Calculated properties

formula & symmetry & system & functional & remark & result & measured \\
\hline
Ta3Cr & No. 123 & - & PBEsol+DMFT & - & largest screened d-shell local moment in the paramagnetic phase 0.376 μ_B; largest unscreened (instantaneous) d-shell local moment 1.914 μ_B; QP mass enhancement 1.145 & - \\
Pb2SbBr & R-3m & - & PBE0 & doubtful: the run may have ended in a false, metastable or unconverged electronic or spin state & theoretical electronic band gap 0.21 eV & - \\
TaNbAsP & No. 8 & - & PBEsol & - & bulk elastic modulus 196 GPa & - \\
Sr2CaBN3 & No. 123 & - & PBEsol & - & average electron effective mass 0.29 m_0 & - \\
CoNiAl5 & No. 8 & - & EAM (force field) & - & bulk elastic modulus 87 GPa & - \\
CaRuRhAs2 & No. 119 & - & PBEsol & - & a 4.090 Å; c-axis length 10.54 Å; crystallographic density D_x 7.419 g/cm^3; average nearest-neighbor distance ⟨d_NN⟩ 2.576 Å & - \\
lithium hexafluorophosphate & No. 225 & - & HSE06 & - & a 7.312 Å; crystallographic density D_x 2.581 g/cm^3; average nearest-neighbor distance ⟨d_NN⟩ 1.663 Å & LiPF6 (R-3): density 2.84 g/cm³ \\
Ba2GaO3Br & No. 129 & - & evGW0@r2SCAN & - & theoretical E_g^dir 3.982 eV & - \\
CoBi2O6 & No. 162 & +1.6% [0001] uniaxial strain & r2SCAN & doubtful: two programs disagree under PBEsol & N(E) within ~0.2 eV of E_F 0.286 states/eV per atom; spin polarisation of the electronic states near the Fermi level -94.47 %; maximum site-projected spin moment 2.710 μ_B; uniaxial tensile stress (negative in compression) 1.670 GPa & - \\
La2Y2Pt2O & No. 139 & - & PBEsol & - & electron-phonon resistivity at 300 K 50.2 μΩ·cm & - \\
stannite Cu2CdSnS4 & I-42m & - & r2SCAN & - & mean atomic volume 21.2 Å³/atom & - \\
In2AlGaB2N6 & No. 1 & at a pressure of 1.5 GPa & HSE06 & - & theoretical electronic band gap 2.80 eV & - \\
ZrTiCo6Al4 & No. 139 & - & r2SCAN & - & crystallographic density D_x 6.618 g/cm^3; average nearest-neighbor distance ⟨d_NN⟩ 2.514 Å; a 4.143 Å; c-axis length 17.56 Å; average nearest-neighbor distance around Ti (CN = 8) 2.598 Å; average nearest-neighbor distance around Zr (CN = 8) 2.598 Å & - \\
La2Si & No. 63 & - & r2SCAN+SOC & - & mean atomic volume 31.0 Å³/atom & - \\
ReAlGe & No. 129 & - & r2SCAN & - & average electron effective mass 0.41 m_0 & - \\
TaRuAgCu & No. 47 & - & r2SCAN & - & crystallographic density D_x 12.67 g/cm^3; average nearest-neighbor distance ⟨d_NN⟩ 2.595 Å; a 3.569 Å; cell length b 3.767 Å; c-axis length 4.420 Å; average distance from the Ag site to its 12 nearest neighbors 2.780 Å & - \\
HfRhNiCu & No. 47 & - & PBEsol & - & N(E) within ~0.2 eV of E_F 0.293 states/eV per atom; mean Fermi speed 2.879 10⁵ m/s; G_Hill 85.27 GPa; Young's modulus E in the Hill approximation 224.0 GPa; ν (Hill average) 0.314; longitudinal sound velocity v_l (polycrystalline) 5.049 km s⁻¹ & - \\
Sc2YN3 & No. 11 & - & PBEsol & - & formation energy per atom -1.98 eV atom⁻¹ & - \\
W3Ta8Mo & Immm & at 4 GPa & EAM (force field) & - & mean atomic volume 16.9 Å³/atom & - \\
CsNaZn2P2 & P4mm & - & r2SCAN & - & reciprocal of the direction-averaged inverse hole effective mass 0.494 m_0 & - \\
Ca2La4Pd3Pt3 & No. 139 & - & HSE06 & - & N(E) within ~0.4 eV of E_F 0.462 states/eV per atom & - \\
KBaSb & F-43m & - & HSE06 & - & lowest optical phonon frequency at Γ (imaginary shown as negative) 92.11 cm-1 & - \\
ScRhCu2 & No. 139 & - & r2SCAN & - & a 3.675 Å; c-axis length 8.249 Å; crystallographic density D_x 8.197 g/cm^3; average nearest-neighbor distance ⟨d_NN⟩ 2.599 Å & - \\
CuLa2N2 & No. 139 & - & SOGGA & - & mean atomic volume 16.7 Å³/atom & - \\
AgCoZnGa & No. 216 & - & PBEsol & - & N(E) within ~0.2 eV of E_F 0.618 states/eV per atom; mean Fermi speed 4.941 10⁵ m/s; spin polarisation of the electronic states near the Fermi level -23.23 %; G_Hill 24.41 GPa; Young's modulus E in the Hill approximation 69.31 GPa; C11 148.2 GPa & - \\
V3Se2 & No. 139 & - & HSE06 & - & theoretical electronic band gap 0.00 eV & - \\
Al2BP3 & No. 119 & - & LDA & without LO-TO splitting & highest optical phonon frequency at Γ 646 cm-1 & - \\
Ti6HfNb2In3 & No. 65 & - & PET-OMat-S (machine-learned potential) & - & lowest optical phonon frequency at Γ (imaginary shown as negative) 48.82 cm-1 & - \\
Sc2SbTe & R-3m & - & AM05 & - & mean atomic volume 24.6 Å³/atom & - \\
Cd2SiO4 & Pbam & - & OFR2 & - & formation energy per atom -1.74 eV atom⁻¹ & - \\
HfVSi2O7 & No. 5 & at a pressure of 3 GPa & HISS & - & magnetic moment per atom 0.27 μB/atom & - \\
Y2Pt3PdSi2 & P3m1 & - & r2SCAN & - & electron-phonon resistivity at 300 K 21.2 μΩ·cm & - \\